First-principles data

We ran bond-order (force field) on CdZnTe2 (cadmium zinc telluride) (#156) (+1.6% uniaxial strain along [1-100], other dimensions held) and found that its strain energy is 1.822 meV/atom and its stress along the uniaxial loading direction (positive for tension) is 1.138 GPa. When a sheet of ZrNCl (-2.4% biaxial strain in its plane) is calculated with CHGNet 0.3.0 (machine-learned potential), the strain energy is 8.003 meV/atom and the mean in-plane 2D stress (positive = tensile) is -2.212 N/m. We ran PBEsol on WMoSi4 (tungsten molybdenum silicide) (#3) (+1.6% biaxial strain in the (010) plane, other dimensions held) and found that its strain energy is 11.62 meV/atom and its average in-plane stress (tensile positive) is 8.550 GPa. We ran PET-OMAD-S+D3(BJ) (machine-learned potential) on OsGe (P213) (+1.6% biaxial strain in the (111) plane) and found that its strain energy is 8.235 meV/atom and its average in-plane stress (tensile positive) is 5.813 GPa. When CuPt-ordered InGaP2 (R3m) (-3.6% biaxial strain in the (10-10) plane, other dimensions held) is calculated with PET-OMat-S+D3(BJ) (machine-learned potential), the strain energy is 34.28 meV/atom and the average in-plane stress (tensile positive) is -7.232 GPa. We ran PBE on SnSi2Ge3 (#119) (+3% biaxial strain in the (001) plane, other dimensions held) (remark: doubtful) and found that its strain energy is 17.99 meV/atom. We ran PBEsol on tetragonal SrZrO3 (+1.2% biaxial strain in the (001) plane) and found that its strain energy is 3.321 meV/atom and its average in-plane stress (tensile positive) is 3.372 GPa. We ran PET-OMat-S (machine-learned potential) on LuScO3 (lutetium scandium oxide) (#160) (+1.5% uniaxial strain along [0001]) and found that its strain energy is 1.473 meV/atom and its stress along the uniaxial loading direction (positive for tension) is 2.413 GPa. When CdZnO2 (cadmium zinc oxide) (#160) (-1% biaxial strain in the (0001) plane) is calculated with PBEsol, the strain energy is 1.419 meV/atom and the average in-plane stress (tensile positive) is -1.815 GPa. We ran PBE on W2MoO9 (P-3m1) (+3.6% biaxial strain in the (0001) plane, other dimensions held) and found that its strain energy is 49.59 meV/atom and its average in-plane stress (tensile positive) is 15.27 GPa. We ran PET-OMAD-S (machine-learned potential) on ZrCd2 intermetallic (#139) (-1.5% biaxial strain in the (001) plane) and found that its strain energy is 1.233 meV/atom and its average in-plane stress (tensile positive) is -0.862 GPa. When GeSi5N8 (#82) (+1% biaxial strain in the (110) plane) is calculated with PBEsol, the strain energy is 3.108 meV/atom and the average in-plane stress (tensile positive) is 5.153 GPa.